Computed values

* ScZr (Pmma, #51), superlattice with a 1 + 1 repeat: hybrid DFT (HSE06) density of states within about 0.4 eV of the Fermi energy 0.957 states/eV per atom
* HfSi6W2 (C222, #21): MS2 atomic volume 14.0 Å^3/atom